Simulation summary

| Compound | Symmetry | Functional | Result |
|---|---|---|---|
| Cu₃Cd₂Zn₂Al₃Te₈Se₂ | P1 | DFT-r2SCAN | theoretical density 5.39 g/cm^3; E_compound − E_competing phases 29 meV/atom; cohesion energy 3.06 eV atom⁻¹ |
| Ba₆CaNi₂W₃O₁₈ | P3̄m1 | DFT-r2SCAN | overpotential for water oxidation to O₂ 0.42 V; ΔG_O* − ΔG_OH* 1.65 eV; free energy of adsorption ΔG_ads of OH 0.67 eV; unsigned offset of the step free energy ΔG(OH → O) from 1.6 eV 0.05 eV |